We ran LDA (VWN) on TiMoN (I41md) (+1.6% biaxial strain in the (001) plane) and found that its DOS near E$_F$ (about ±0.2 eV) is 0.832 states/eV per atom.
When PtIrGe$_2$ (Pmn2$_1$) (at 12 GPa) is calculated with r2SCAN, the DOS near E$_F$ (about ±0.2 eV) is 0.129 states/eV per atom.